{"formula": "ScVF6", "sg": "#225", "xc": "DFT-r2SCAN", "magnetic moment [μB/atom]": 0.00}
{"formula": "LiZn2AlS4", "sg": "Pc", "xc": "DFT-r2SCAN", "magnetic moment [μB/atom]": 0.00}
{"formula": "Zr2PtCu", "sg": "#225", "xc": "DFT-r2SCAN", "magnetic moment [μB/atom]": 0.00}
{"formula": "lead scandium niobate (Pb2ScNbO6)", "sg": "#8", "xc": "r²SCAN+rVV10", "magnetic moment [μB/atom]": 0.00}
{"formula": "Rb5IO6", "sg": "#12", "xc": "DFT-r2SCAN", "magnetic moment [μB/atom]": 0.00}
{"formula": "Ti4CN3", "sg": "#139", "xc": "DFT-r2SCAN", "magnetic moment [μB/atom]": 0.00}
{"formula": "Cd3In2S6", "sg": "#156", "xc": "r²SCAN+rVV10", "magnetic moment [μB/atom]": 0.00}
{"formula": "W2C", "sg": "Pbcn", "xc": "DFT-r2SCAN", "magnetic moment [μB/atom]": 0.00}
{"formula": "CuNpF6", "sg": "#87", "xc": "DFT-r2SCAN", "magnetic moment [μB/atom]": 0.12}
{"formula": "Nb3Cr3BP2", "sg": "#189", "xc": "DFT-r2SCAN", "magnetic moment [μB/atom]": 0.00}
{"formula": "Li2Fe5O8", "sg": "#1", "xc": "r²SCAN+U", "magnetic moment [μB/atom]": 0.27}
{"formula": "zirconium phosphite (Zr(HPO3)2)", "sg": "#164", "xc": "r²SCAN+rVV10", "magnetic moment [μB/atom]": 0.00}
{"formula": "ScAg2", "sg": "#139", "xc": "DFT-r2SCAN", "magnetic moment [μB/atom]": 0.00}
{"formula": "LuInN2", "sg": "I41/amd", "xc": "HSEsol", "magnetic moment [μB/atom]": 0.00}
{"formula": "Ca2MnOsO6", "sg": "P21/c", "xc": "DFT-r2SCAN", "magnetic moment [μB/atom]": 0.00}
{"formula": "2H-AuAlO2", "sg": "#194", "xc": "HSE06+D3", "magnetic moment [μB/atom]": 0.00}